compound & case & method & remark & lg(k$_{rev}$/s⁻¹), T = 250 °C \\
\hline
bare amorphous HfO2 & reaction Ru(EtCp)2 → Ru(EtCp)* + EtCp* (Ru(EtCp)2 = bis(ethylcyclopentadienyl)ruthenium), 1.19 nm² cell, gas at 10 Pa & transition-state theory on HSE06-D3(BJ)//r2SCAN+rVV10 & r2SCAN+rVV10 missed its lab check on sticking probabilities; a lower path may exist; one patch of a glass that a learned potential made & -5.0 \\